[DFT (r2SCAN)] strontium mercury arsenide Sr2HgAs2 [Cmc21, No. 36]: V/N = 28.9 A^3/atom
[MS1] WMoC [P-3m1]: V/N = 12.4 A^3/atom
[hybrid DFT (HSE06)] HISTl2 [P4mm, No. 99]: calculated energy gap = 2.09 eV
[r²SCAN+rVV10] beryllium cadmium telluride BeCd3Te4 [P3m1, No. 156] (remark: doubtful: it includes the strain energy of another functional's geometry): enthalpy of formation = -0.43 eV/atom
[rSCAN] Mg3Pd2Cu intermetallic [P4/mmm, No. 123]: V/N = 15.5 A^3/atom
[DFT-PBEsol] PdNiAuIn [Pmmm] (remark: without LO-TO splitting): highest Γ-point phonon frequency = 205 1/cm
[DFT (LDA)] HfTiAl2 [P4/mmm]: softest optical mode frequency at q = 0 (negative if unstable) = 212.3 1/cm
[DFT (r2SCAN)] HfAuGa intermetallic [P-6m2, No. 187] (remark: doubtful: the cell's symmetry or starting geometry may have kept it from a lower structure): mean density of states in a window of roughly ±0.4 eV centred on EF = 0.437 states/eV per atom